- NaBa$_2$AgH$_6$ (Fm$\bar{3}$m, cubic): DFT (r2SCAN) volume 15 Å³/atom
- SrCoMnThO$_6$ (P$\bar{1}$, triclinic): r2SCAN+U largest atomic moment 2.78 μB, magnetisation 0.59 T, lead of parallel spins over the best other order 22 meV per magnetic atom
- K$_2$OsTaO$_6$ (R$\bar{3}$m, rhombohedral): r2SCAN+rVV10 net magnetic moment 0.0 μB/atom
- iron(III) chloride (FeCl$_3$) (C2/m, monoclinic): r2SCAN+rVV10 density 2.90 g/cm³, energy above competing phases 41 meV/atom, cohesive energy 3.33 eV/atom; vs experimental value: FeCl3 (R-3): density 2.898 g/cm³ (298 K), cohesive energy 1180.8 kJ/mol (298.15 K, atomisation enthalpy at 298 K)
- yttrium(III) chloride (YCl$_3$) (P6$_3$/m, hexagonal): DFT (r2SCAN) net magnetic moment 0.0 μB/atom
- Ta$_2$FeSi$_2$ (Immm, orthorhombic): DFT (r2SCAN) largest atomic moment 1.71 μB, magnetisation 0.28 T, size of the spin polarisation at Fermi level 38 %, lead of parallel spins over the best other order 33 meV per magnetic atom
- tetragonal thallium monoselenide (I4/mcm, tetragonal): DFT (r2SCAN) formation energy -0.4 eV/atom; vs experimental value: formation enthalpy -61.1 kJ/mol (tetragonal, 298 K)
- LaAuGe (P$\bar{6}$m2, hexagonal): DFT (r2SCAN) shear modulus 39 GPa, Young's modulus 101 GPa
- Rb2ThI4Cl2 (I4/mmm): r2SCAN+rVV10 net magnetic moment 0.0 μB/atom
- monoclinic Rb$_2$KInF$_6$: hybrid DFT (HSE06) computed least direct gap 7.83 eV
- Li$_2$V$_7$O$_9$ (P$\bar{1}$, triclinic): DFT (r2SCAN) (remark: the magnetic order is undecided) largest atomic moment 1.91 μB, magnetisation 0.18 T, size of the spin polarisation at Fermi level 37 %, lead of parallel spins over the best other order -281.7 meV per magnetic atom
- CsHgI (P6$_3$/mmc, hexagonal): DFT-PBE formation energy -1.0 eV/atom